DFT results

At the r2SCAN+U level, VMgF<sub>6</sub> (C2/m, #12) shows a hole mass along the a-axis of 12 mₑ and a m<sub>h</sub>* along b of 35 mₑ.
According to r²SCAN, Zn<sub>4</sub>KAs<sub>3</sub> (R-3m, #166) has a m<sub>e</sub>* in the ab plane of 0.089 mₑ and a m<sub>e</sub>* along c of 1.1 mₑ.